compound & symmetry & system & functional & theoretical band gap [eV] & experimental value \\
\hline
C$_4$H$_5$N$_3$O$_5$ & P-1 & -0.75% (001) biaxial strain & r2SCAN+D3(BJ) & 2.80 & - \\
Cs5AuO2Se & P4/mmm & - & DFT-HSE06 & 2.27 & - \\
W$_2$Ru$_5$Co & Amm2 & - & DFT-HSE06 & 0.00 & - \\
Al3B2Sb5 & I-4m2 & -3% biaxial strain in the (001) plane & DFT-r2SCAN & 0.45 & - \\
CuPt-ordered Ga2PAs & R3m & at 1 GPa & DFT-PBEsol & 1.03 & GaP0.5As0.5 (alloy, F-43m) at ambient pressure: band gap 2.05 eV \\
Ni$_2$Co$_4$Al$_3$ & P-3m1 & constrained to the Ti$_2$Co$_4$Al$_3$ lattice & HSEsol & 0.00 & - \\
Ti$_2$Mo$_5$ & C2/m & - & HSEsol+SOC & 0.00 & - \\
TlInCl$_6$ & C2 & -2.4% (001) biaxial strain & HSE06+D3 & 3.88 & - \\